Computed values

When Mo on Al's site in α-Al2O3 (space group R-3c) (charge +1, spin 1, about C1 symmetry, nucleus: Al with 6 O at 1.85 to 1.97 Å, 3.27 Å from the atom with the most spin) is calculated with r²SCAN on HSE06 geometries, the ²⁷Al quadrupolar coupling constant is 1.48 MHz and the Voronoi spin population of the atom is 0.004 electrons.

We ran DD-PBE0 on HSE06 geometries on S on N's site next to Sc on Al's site in wurtzite AlN (space group P63mc) (charge 0, spin 1/2, about Cs symmetry, nucleus: Al with 3 N at 1.85 to 1.87 Å and 1 S at 2.19 Å, 3.71 Å from the atom with the most spin, mean of 2 alike) and found that its ²⁷Al quadrupolar coupling constant is 10.5 MHz and its Voronoi spin population of the atom is 0.009 electrons.

When Al on Si's site next to Mg on Si's site in beta-Si3N4 (space group P63/m) (charge 0, spin 1/2, about C1 symmetry, nucleus: Al with 4 N at 1.79 to 1.96 Å, part of the defect, 4.65 Å from the atom with the most spin) is calculated with DFT-HSE06, the ²⁷Al quadrupolar coupling constant is 10.6 MHz, the η_Q is 0.63 and the Voronoi spin population of the atom is 0.000 electrons.

When a N–Al defect pair (N_Ge–Al_Ge) in Ge (germanium) (at the measured lattice, charge -1, spin 1/2, about Cs symmetry, nucleus: Al with 1 N at 1.90 Å and 3 Ge at 2.49 to 2.54 Å, part of the defect, 3.61 Å from the atom with the most spin) is calculated with PBEsol on HSE06 geometries (remark: this charge is never the stable one), the ²⁷Al quadrupolar coupling constant is -6.43 MHz and the Voronoi spin population of the atom is 0.014 electrons.

When Al on Ge's site next to Al on Ge's site in rutile GeO2 (space group P42/mnm) (charge 0, spin 1, about Cs symmetry, nucleus: Al with 6 O at 1.85 to 2.02 Å, part of the defect, 2.02 Å from the atom with the most spin) is calculated with DD-PBE0 on HSE06 geometries, the ²⁷Al quadrupolar coupling constant is -5.06 MHz and the Voronoi spin population of the atom is -0.007 electrons.